formula; case; functional; remark; isotropic ²⁹Si hyperfine coupling a [MHz]; axial ²⁹Si hyperfine coupling b (A∥ = a + 2b) [MHz]
elemental silicon-I; B substitutional complexed with interstitial Fe, charge 0, spin 3/2, about C3v symmetry, nucleus: Si with 4 Si at 2.36 to 2.39 Å and 1 Fe at 2.81 Å, 2.81 Å from the atom with the most spin, mean of 3 alike; DD-PBE0 on HSE06 geometries; the isotropic part lacks core polarization; -7.45; 0.85
beta-trisilicon tetranitride; Ge substitutional on Si complexed with interstitial H, charge 0, spin 1/2, about Cs symmetry, nucleus: Si with 4 N at 1.71 to 1.77 Å, 2.77 Å from the atom with the most spin, mean of 2 alike; DD-PBE0 on HSE06 geometries; "this charge is never the stable one; the isotropic part lacks core polarization"; 1.40; -1.06
low quartz (silicon(IV) oxide); As substitutional on Si complexed with interstitial F, charge +1, spin 1/2, about C1 symmetry, nucleus: Si with 4 O at 1.60 to 1.65 Å, 2.57 Å from the atom with the most spin; PBEsol on HSE06 geometries; the isotropic part lacks core polarization; 12.8; -0.76
4H-carborundum; Si vacancy complexed with interstitial F, 4H polytype, charge 0, spin 3/2, on the hexagonal site of Si, about Cs symmetry, nucleus: Si with 4 C at 1.83 to 1.90 Å, 1.83 Å from the atom with the most spin, mean of 4 alike; DD-PBE0 on HSE06 geometries; "a state with opposed spins is lower; not HSE06's ground state; the isotropic part lacks core polarization"; 10.8; 0.13